Computed values

crystal; system; theory; remark; result
the transition state for diffusion of S into the ferromagnetic Ni(100) surface; 1.8 S atoms/nm², between its most stable site on the surface and that 2.15 to 4.3 Å deep; rev-vdW-DF2; "rough, as the saddle is mainly a motion of other atoms; the saddle leads to a state with a displaced host atom"; "lower frequency of the two S modes orthogonal to the reaction coordinate in a rigid host 277 cm⁻¹; higher of the two S vibrational frequencies perpendicular to the path (host atoms fixed) 403 cm⁻¹"
added sulfur atom in amorphous Ru50Ta50; in one cell, at the highest saddle of the easiest endless path, with nearby atoms Ru 2.25, Ta 2.30, Ta 2.35, Ta 2.37, Ru 2.38, Ta 2.71 Å away; r2SCAN; "a learned potential made the glass; no mode is imaginary here, as the unstable one also moves the host"; "vibration frequency of the softest of the three sulfur modes in a static host 181 cm⁻¹; frequency of the second-lowest of the three sulfur vibrational modes with the host held fixed 399 cm⁻¹; frequency of the highest of three localized S vibrations with the host held fixed 455 cm⁻¹"